First-principles data

Crystal & Method & Remark & Energy barrier for adatom hops across the upper terrace [eV] & Hopping activation energy along the base of the step [eV] & Hopping barrier for interlayer transport down the step, measured from the upper-edge site [eV] & Schwoebel barrier for hopping over the step edge (descent saddle less terrace saddle) [eV] & E$_a$ for step descent by exchange (initial state at the upper step edge) [eV] & Additional step-edge barrier for exchange descent, taken as descent saddle energy minus terrace saddle energy [eV] \\
\hline
a single Ti adatom at an A step (with a square microfacet) of Ru(0001) & RPBE & the same calculation in r2SCAN+rVV10 missed its lab check on barriers & 0.324 & 0.601 & 0.585 & 0.617 & 0.330 & 0.363 \\
lone rhodium adatom at a B step on Rh(111) whose edge has aluminum in every second site & r2SCAN+rVV10 & this method missed its lab check on barriers; the adatom is metastable, as it's lower once it enters or rearranges the surface; the slab's magnetism may be an artefact; the added element's arrangement is assumed & 0.178 & 0.621 & 0.820 & 0.406 & 0.128 & -0.286 \\
isolated Au(ads) at step B (triangular microfacet) of Cu(111) & PBEsol & the same calculation in r2SCAN+rVV10 missed its lab check on barriers & 0.061 & 0.450 & 0.461 & 0.321 & 0.207 & 0.068 \\